Relaxed structures from a DFT study of Ga on As's site at the As core of the perfect 60° dislocation in GaAs (F-43m)

They can include metastable forms and reference structures, such as a clean host or a free molecule. Learned potentials proposed many of the starting structures, and made any amorphous part.

The defect in the dipole's cell (As287Ga289, charge -2), relaxed in r2SCAN:
576
Lattice="18.9511 -19.7375 -0.8986 22.6495 19.7375 0.508 0 0 16.0337" pbc="T T T"
As 24.818 -0.43 -0.224
As 23.013 -3.707 0.01
Ga 18.336 -2.877 -0.001
Ga 25.32 -2.868 0.01
Ga 23.18 -6.17 0.139
As 16.099 -3.746 0.084
As 20.647 -16.861 0.204
Ga 23.025 -16.025 0.205
As 23.191 -13.559 0.232
As 25.606 -10.272 0.231
Ga 20.927 -9.452 0.217
As 20.872 -6.991 0.158
As 27.957 -6.915 0.207
Ga 16.263 -6.19 0.215
As 30.342 -3.432 0.181
Ga 11.61 -2.967 0.237
Ga 16.127 -16.041 0.261
As 16.281 -13.588 0.319
Ga 25.554 -12.76 0.257
Ga 18.581 -12.741 0.259
As 18.624 -10.285 0.259
Ga 27.951 -9.429 0.278
Ga 30.299 -5.978 0.285
Ga 14.075 -9.502 0.379
As 14.02 -7.086 0.375
As 11.787 -10.299 0.505
Ga 32.878 -2.736 0.5
Ga 9.46 -6.367 0.606
As 7.151 -7.062 0.713
As 9.465 -3.989 0.717
As 40.432 -0.437 0.658
As 33.523 -0.318 0.723
Ga 35.925 0.44 0.675
As 36.469 2.864 0.831
Ga 5.163 -2.855 0.874
Ga 1.195 0.442 1.046
Ga 32.134 3.959 1.009
Ga 34.443 7.033 0.957
As 5.712 -0.434 1.078
Ga 8.132 0.378 1.096
As 8.834 2.77 1.14
As 32.129 6.35 1.062
As 29.896 3.111 1.165
Ga 29.807 10.27 1.16
Ga 11.379 3.517 1.317
As 11.318 6.045 1.276
Ga 13.663 6.949 1.349
Ga 27.559 7.074 1.253
As 13.661 9.463 1.288
As 27.515 9.492 1.263
Ga 25.327 13.592 1.343
Ga 25.45 3.739 1.416
As 18.413 6.161 1.421
As 25.312 6.185 1.359
Ga 20.717 6.987 1.414
As 20.672 9.448 1.384
Ga 16.007 10.285 1.36
Ga 22.974 10.283 1.357
As 23.025 12.74 1.383
As 16.066 12.768 1.361
Ga 18.424 13.563 1.402
As 25.496 16.044 1.421
As 16.266 2.853 1.488
As 23.213 2.86 1.514
Ga 18.567 3.695 1.51
As 18.624 16.024 1.459
Ga 20.994 16.866 1.469
As 14.423 -0.513 1.574
Ga 16.66 0.398 1.677
Ga 23.62 0.42 1.741
As 21.365 -0.439 1.763
As 28.27 -0.355 1.779
As 19.517 -3.715 2.024
Ga 21.794 -2.88 1.987
Ga 30.28 0.882 2.029
As 26.603 -3.652 2.057
Ga 14.899 -2.921 2.052
Ga 28.953 -2.761 2.121
Ga 19.539 -16.025 2.217
Ga 22.042 -12.734 2.238
As 22.093 -10.268 2.224
Ga 24.424 -9.451 2.226
As 17.418 -7.011 2.219
As 24.388 -6.976 2.16
Ga 19.696 -6.169 2.154
Ga 26.715 -6.13 2.187
As 17.206 -16.887 2.252
As 19.712 -13.565 2.256
Ga 15.182 -12.742 2.338
As 29.119 -10.302 2.305
Ga 17.482 -9.458 2.267
As 31.477 -6.878 2.319
As 12.697 -3.819 2.273
As 15.204 -10.31 2.366
Ga 12.855 -6.234 2.364
Ga 10.639 -9.518 2.528
Ga 33.855 -6.113 2.461
As 34.022 -3.635 2.509
As 10.608 -7.119 2.58
Ga 36.453 -2.862 2.572
Ga 6.075 -6.209 2.744
As 36.986 -0.433 2.67
Ga 39.359 0.416 2.672
As 6.163 -3.776 2.846
Ga 8.469 -3.107 2.764
Ga 32.57 0.715 2.765
Ga 35.46 3.778 2.856
As 35.54 6.203 2.939
As 2.271 -0.414 3.043
As 33.169 3.074 2.98
As 9.081 -0.738 3.063
Ga 4.646 0.437 3.077
As 5.21 2.864 3.104
Ga 7.657 3.629 3.144
Ga 30.995 7.113 3.09
As 30.965 9.516 3.142
Ga 28.766 3.906 3.184
As 7.763 6.12 3.169
As 28.715 6.316 3.24
As 12.684 2.725 3.349
Ga 10.138 6.915 3.26
Ga 12.49 10.336 3.274
Ga 26.393 10.308 3.283
As 26.425 12.744 3.328
As 26.6 2.915 3.425
As 14.885 6.135 3.375
As 21.885 6.161 3.422
Ga 17.212 6.975 3.412
Ga 24.164 7.007 3.368
As 17.183 9.449 3.372
As 24.114 9.457 3.353
Ga 19.51 10.268 3.389
As 19.572 12.732 3.403
Ga 21.899 13.566 3.398
Ga 24.427 16.891 3.442
Ga 13.181 0.261 3.49
As 19.771 2.861 3.537
Ga 15.001 3.652 3.452
Ga 22.045 3.704 3.505
As 22.096 16.023 3.462
As 17.889 -0.439 3.728
Ga 20.152 0.412 3.724
Ga 27.045 0.497 3.734
As 24.818 -0.428 3.786
As 23.013 -3.706 4.018
Ga 18.319 -2.876 3.998
Ga 25.32 -2.867 4.019
Ga 23.18 -6.168 4.148
As 16.078 -3.746 4.077
As 20.651 -16.861 4.212
Ga 23.029 -16.027 4.212
As 23.192 -13.56 4.241
As 25.607 -10.276 4.241
Ga 20.928 -9.45 4.224
As 20.873 -6.99 4.165
As 27.956 -6.915 4.218
Ga 16.257 -6.188 4.218
As 30.341 -3.432 4.19
Ga 16.125 -16.041 4.268
As 16.282 -13.589 4.324
Ga 25.556 -12.766 4.268
Ga 18.581 -12.739 4.266
As 18.624 -10.283 4.265
Ga 27.951 -9.43 4.29
Ga 30.299 -5.979 4.294
Ga 14.064 -9.477 4.371
As 13.999 -7.051 4.354
Ga 11.656 -3.037 4.353
As 11.161 -0.659 4.379
As 11.783 -10.29 4.51
Ga 32.875 -2.736 4.507
Ga 9.474 -6.365 4.617
As 7.162 -7.049 4.727
As 9.474 -3.981 4.74
As 40.437 -0.439 4.667
As 33.518 -0.318 4.73
Ga 35.919 0.441 4.681
As 36.468 2.864 4.838
Ga 5.174 -2.859 4.878
Ga 32.135 3.962 5.016
Ga 34.443 7.039 4.963
As 5.731 -0.446 5.069
Ga 8.165 0.329 5.059
Ga 1.205 0.441 5.055
As 8.834 2.744 5.148
As 32.13 6.354 5.069
As 29.897 3.113 5.174
Ga 29.816 10.281 5.17
Ga 11.365 3.462 5.312
As 11.319 6.011 5.279
Ga 27.562 7.08 5.261
As 13.659 9.452 5.296
As 27.523 9.499 5.271
Ga 25.331 13.591 5.349
Ga 25.45 3.742 5.424
As 18.408 6.155 5.43
As 25.315 6.189 5.367
Ga 13.654 6.934 5.357
Ga 20.714 6.984 5.422
As 20.671 9.445 5.392
Ga 16.003 10.277 5.368
Ga 22.974 10.282 5.365
As 23.028 12.739 5.391
As 16.064 12.762 5.369
Ga 18.422 13.56 5.41
As 25.506 16.042 5.426
As 16.258 2.841 5.497
As 23.213 2.862 5.523
Ga 18.56 3.69 5.518
As 18.625 16.022 5.468
Ga 20.995 16.864 5.478
As 14.448 -0.532 5.61
Ga 16.681 0.393 5.697
Ga 23.613 0.42 5.748
As 21.354 -0.438 5.768
As 28.274 -0.354 5.786
As 19.509 -3.713 6.024
Ga 21.788 -2.879 5.991
Ga 30.283 0.884 6.038
As 26.604 -3.651 6.064
Ga 14.931 -2.929 6.078
Ga 28.953 -2.761 6.129
Ga 19.537 -16.022 6.221
Ga 22.04 -12.731 6.243
As 22.093 -10.266 6.23
Ga 24.423 -9.45 6.232
As 17.414 -7.01 6.222
As 24.388 -6.975 6.167
Ga 19.693 -6.168 6.158
Ga 26.714 -6.128 6.195
As 17.205 -16.89 6.255
As 19.711 -13.563 6.261
Ga 15.181 -12.738 6.338
As 29.119 -10.317 6.312
Ga 17.481 -9.458 6.273
As 31.475 -6.884 6.327
As 15.2 -10.303 6.356
Ga 12.871 -6.276 6.387
As 12.748 -3.864 6.354
Ga 10.639 -9.522 6.54
Ga 33.852 -6.118 6.468
As 34.018 -3.638 6.515
As 10.611 -7.123 6.595
Ga 36.448 -2.864 6.577
As 36.978 -0.435 6.674
Ga 39.348 0.416 6.672
Ga 6.076 -6.207 6.758
Ga 8.467 -3.091 6.795
Ga 32.572 0.716 6.775
As 6.164 -3.775 6.859
Ga 35.461 3.78 6.863
As 35.539 6.205 6.944
As 2.289 -0.415 7.049
As 33.17 3.076 6.987
As 9.066 -0.727 7.118
Ga 4.677 0.43 7.078
As 5.21 2.86 7.112
Ga 30.995 7.112 7.098
Ga 7.658 3.607 7.154
Ga 28.766 3.907 7.192
As 7.765 6.103 7.177
As 28.715 6.316 7.248
As 30.965 9.515 7.151
Ga 10.142 6.892 7.263
Ga 12.487 10.327 7.281
Ga 26.394 10.309 7.292
As 26.426 12.745 7.337
As 12.675 2.707 7.358
As 26.601 2.915 7.432
As 14.88 6.124 7.383
As 21.884 6.16 7.43
Ga 17.207 6.968 7.421
Ga 24.163 7.007 7.376
As 17.181 9.444 7.38
As 24.114 9.457 7.361
Ga 19.509 10.265 7.397
As 19.572 12.73 7.41
Ga 21.9 13.566 7.405
Ga 24.437 16.891 7.447
Ga 13.158 0.245 7.508
As 19.767 2.859 7.545
Ga 14.993 3.64 7.462
Ga 22.042 3.703 7.513
As 22.102 16.023 7.469
As 17.891 -0.444 7.749
Ga 20.154 0.412 7.737
Ga 27.047 0.496 7.739
As 24.82 -0.428 7.789
As 23.012 -3.706 8.022
Ga 18.334 -2.88 8.012
Ga 25.319 -2.867 8.025
As 16.096 -3.751 8.101
As 20.645 -16.86 8.215
Ga 23.022 -16.021 8.215
As 23.189 -13.556 8.245
As 25.606 -10.275 8.246
Ga 20.927 -9.451 8.231
As 20.872 -6.99 8.17
As 27.956 -6.917 8.223
Ga 16.266 -6.194 8.231
Ga 23.179 -6.169 8.153
As 30.341 -3.433 8.197
Ga 16.127 -16.044 8.271
As 16.282 -13.591 8.324
Ga 25.554 -12.765 8.27
Ga 18.581 -12.741 8.273
As 18.624 -10.284 8.271
Ga 27.951 -9.432 8.293
Ga 30.298 -5.98 8.301
Ga 14.074 -9.506 8.377
As 14.02 -7.087 8.364
Ga 11.649 -3.051 8.39
As 11.152 -0.677 8.433
As 11.784 -10.296 8.519
Ga 32.876 -2.736 8.515
Ga 9.474 -6.374 8.633
As 7.161 -7.053 8.738
As 40.422 -0.438 8.664
As 33.521 -0.318 8.738
Ga 35.923 0.44 8.69
As 9.468 -3.99 8.761
As 36.468 2.864 8.845
Ga 5.174 -2.858 8.893
Ga 1.181 0.445 9.041
Ga 32.134 3.959 9.024
Ga 34.442 7.034 8.972
As 5.727 -0.446 9.095
Ga 8.174 0.318 9.132
As 32.13 6.35 9.077
As 8.828 2.737 9.172
As 29.897 3.111 9.181
Ga 29.815 10.276 9.179
Ga 11.358 3.441 9.327
As 11.319 5.997 9.291
Ga 27.562 7.078 9.269
As 13.657 9.447 9.304
As 27.521 9.498 9.28
Ga 25.452 3.742 9.431
As 18.406 6.15 9.438
As 25.315 6.189 9.375
Ga 13.651 6.927 9.365
Ga 20.711 6.982 9.43
As 20.669 9.443 9.4
Ga 16 10.274 9.375
Ga 22.973 10.281 9.373
As 23.027 12.738 9.399
As 16.062 12.76 9.376
Ga 18.419 13.558 9.416
Ga 25.33 13.589 9.358
As 25.506 16.04 9.436
As 16.253 2.833 9.508
As 23.215 2.862 9.53
Ga 18.556 3.684 9.527
As 18.619 16.02 9.472
Ga 20.988 16.863 9.478
As 14.423 -0.539 9.654
Ga 16.666 0.382 9.712
As 21.369 -0.439 9.771
As 28.271 -0.355 9.794
Ga 23.623 0.421 9.753
As 19.52 -3.716 10.036
Ga 21.796 -2.88 10
Ga 30.281 0.881 10.045
As 26.603 -3.652 10.071
Ga 14.939 -2.934 10.098
Ga 28.952 -2.761 10.137
Ga 19.537 -16.025 10.23
As 22.091 -10.268 10.238
Ga 24.422 -9.451 10.239
As 17.422 -7.014 10.234
As 24.387 -6.976 10.174
Ga 19.7 -6.171 10.167
Ga 26.714 -6.13 10.202
As 17.204 -16.886 10.265
As 19.711 -13.565 10.27
Ga 15.186 -12.755 10.344
Ga 22.04 -12.733 10.252
As 29.119 -10.31 10.316
Ga 17.485 -9.462 10.282
As 31.476 -6.881 10.334
As 12.774 -3.922 10.343
As 15.211 -10.326 10.36
Ga 12.881 -6.326 10.387
Ga 33.853 -6.115 10.476
As 34.021 -3.636 10.524
Ga 10.638 -9.533 10.55
As 10.609 -7.135 10.61
Ga 36.451 -2.862 10.586
As 36.985 -0.434 10.684
Ga 39.358 0.417 10.685
Ga 6.075 -6.21 10.768
Ga 8.473 -3.103 10.826
Ga 32.571 0.714 10.782
As 6.165 -3.778 10.871
Ga 35.461 3.776 10.871
As 2.234 -0.414 11.039
Ga 4.588 0.449 11.047
As 33.17 3.073 10.995
As 35.54 6.2 10.952
As 5.196 2.865 11.113
Ga 30.994 7.106 11.106
As 9.057 -0.74 11.217
Ga 7.648 3.624 11.164
Ga 28.766 3.903 11.201
As 7.759 6.115 11.182
As 30.963 9.508 11.16
As 28.714 6.312 11.256
Ga 10.137 6.902 11.264
Ga 12.488 10.332 11.286
Ga 26.394 10.308 11.3
As 26.425 12.744 11.346
As 12.669 2.695 11.388
As 26.599 2.913 11.44
As 14.878 6.12 11.392
As 21.886 6.162 11.438
Ga 17.207 6.966 11.43
Ga 24.164 7.008 11.383
As 17.179 9.443 11.388
As 24.114 9.457 11.368
Ga 19.506 10.264 11.404
As 19.567 12.728 11.417
Ga 21.893 13.564 11.411
Ga 24.414 16.888 11.446
Ga 14.993 3.635 11.478
Ga 22.046 3.705 11.519
As 22.086 16.021 11.472
Ga 13.236 0.26 11.622
As 19.773 2.86 11.552
As 17.917 -0.443 11.743
Ga 20.173 0.413 11.737
Ga 27.046 0.495 11.749
As 24.819 -0.429 11.8
As 23.014 -3.707 12.033
Ga 18.341 -2.879 12.021
Ga 25.321 -2.868 12.034
As 16.104 -3.75 12.115
As 20.646 -16.86 12.227
Ga 23.023 -16.026 12.226
Ga 20.927 -9.451 12.241
As 20.872 -6.991 12.182
As 27.956 -6.915 12.231
Ga 16.269 -6.196 12.239
Ga 23.18 -6.17 12.163
As 30.341 -3.433 12.205
Ga 16.127 -16.041 12.285
As 16.281 -13.589 12.341
As 23.19 -13.559 12.256
Ga 25.552 -12.761 12.28
Ga 18.581 -12.742 12.283
As 18.624 -10.286 12.283
As 25.605 -10.272 12.255
Ga 27.951 -9.43 12.301
Ga 30.299 -5.979 12.309
Ga 14.084 -9.533 12.379
As 14.037 -7.124 12.36
Ga 11.69 -3.207 12.396
As 11.787 -10.304 12.528
Ga 32.876 -2.736 12.524
As 11.236 -0.827 12.452
As 7.154 -7.065 12.747
Ga 9.467 -6.391 12.651
As 40.432 -0.437 12.682
As 33.521 -0.318 12.747
Ga 35.923 0.44 12.699
As 9.457 -4.011 12.791
Ga 5.14 -2.862 12.885
As 36.469 2.864 12.855
As 5.606 -0.431 13.047
Ga 32.134 3.956 13.033
Ga 34.442 7.029 12.98
Ga 7.972 0.346 13.1
Ga 1.196 0.443 13.069
As 32.129 6.347 13.086
As 8.799 2.731 13.169
As 29.896 3.108 13.19
Ga 29.81 10.266 13.188
Ga 11.352 3.477 13.339
As 11.314 6.02 13.292
Ga 27.56 7.074 13.277
As 13.658 9.456 13.31
As 27.516 9.492 13.289
Ga 25.45 3.739 13.44
As 18.412 6.16 13.446
As 25.312 6.186 13.383
Ga 13.656 6.939 13.371
Ga 20.716 6.986 13.437
As 20.67 9.447 13.408
Ga 16.004 10.28 13.383
Ga 22.972 10.282 13.38
As 23.02 12.737 13.405
As 16.064 12.765 13.384
Ga 18.422 13.561 13.425
Ga 25.32 13.588 13.363
As 25.48 16.039 13.435
As 16.268 2.843 13.518
As 23.213 2.86 13.538
Ga 18.566 3.695 13.532
As 18.623 16.023 13.483
Ga 20.992 16.865 13.492
As 14.493 -0.495 13.713
Ga 16.724 0.393 13.71
As 21.363 -0.439 13.785
As 28.271 -0.356 13.804
Ga 23.619 0.419 13.764
As 19.519 -3.715 14.049
Ga 21.795 -2.88 14.011
As 26.604 -3.652 14.081
Ga 14.929 -2.924 14.098
Ga 28.953 -2.762 14.146
Ga 30.282 0.88 14.058
Ga 19.538 -16.025 14.241
As 22.092 -10.268 14.248
Ga 24.422 -9.45 14.249
As 17.419 -7.013 14.246
As 24.387 -6.975 14.184
Ga 19.697 -6.17 14.179
Ga 26.714 -6.13 14.211
As 17.205 -16.887 14.277
As 19.711 -13.565 14.281
Ga 22.04 -12.734 14.262
As 29.119 -10.306 14.326
Ga 17.482 -9.461 14.293
As 31.477 -6.879 14.343
Ga 15.184 -12.744 14.363
As 15.203 -10.312 14.388
Ga 12.907 -6.372 14.384
As 12.809 -3.991 14.374
Ga 33.854 -6.114 14.485
As 34.021 -3.636 14.533
Ga 10.636 -9.537 14.558
As 10.619 -7.144 14.617
Ga 36.452 -2.862 14.596
As 36.984 -0.433 14.694
Ga 39.356 0.417 14.696
Ga 6.05 -6.23 14.771
Ga 8.383 -3.098 14.825
Ga 32.573 0.714 14.792
As 6.102 -3.804 14.865
Ga 35.461 3.777 14.881
As 33.17 3.074 15.005
As 35.54 6.201 14.963
Ga 11.165 -0.826 15.149
As 8.791 -0.702 15.09
As 2.269 -0.414 15.07
Ga 4.644 0.442 15.103
As 5.203 2.867 15.129
Ga 30.992 7.104 15.115
Ga 7.647 3.629 15.162
Ga 28.764 3.902 15.209
As 7.759 6.12 15.192
As 30.962 9.504 15.169
As 28.712 6.311 15.265
Ga 10.136 6.909 15.274
Ga 12.489 10.334 15.296
Ga 26.385 10.298 15.308
As 12.714 2.839 15.39
As 26.598 2.912 15.449
As 14.905 6.174 15.398
As 21.883 6.16 15.447
Ga 17.228 6.999 15.437
Ga 24.161 7.003 15.392
As 17.192 9.467 15.397
As 24.106 9.451 15.377
Ga 19.518 10.278 15.413
As 19.575 12.739 15.427
As 26.405 12.731 15.352
Ga 21.901 13.57 15.422
Ga 15.037 3.703 15.482
Ga 22.045 3.703 15.529
As 22.096 16.026 15.486
Ga 24.427 16.892 15.465
Ga 13.145 0.402 15.577
As 19.771 2.86 15.561
As 17.911 -0.44 15.768
Ga 20.168 0.414 15.756
Ga 27.045 0.494 15.759
